We ran r²SCAN on an O atom (bonded to 1 In and 3 Zn; 3.86 Å from the defect) at an O vacancy with one H 2.7 Å away (charge -1; as H on metal; the missing O was bonded to 1 In and 3 Zn; the metals nearest to the vacant site are Zn at 1.6 Å, Zn at 1.8 Å, In at 2.0 Å, Zn at 2.2 Å and Zn at 3.1 Å) in amorphous InGaZnO_x (In/Ga/Zn molar ratio 5/1/6) (remark: such values missed their lab check; a learned potential made the glass; it may ionize in a larger cell; metals trap two of the electrons, and in HSE06 such forms are almost never as stable as charge +1) and found that its quadrupole coupling C_Q of ¹⁷O is 1.58 MHz and its field-gradient asymmetry η is 0.26.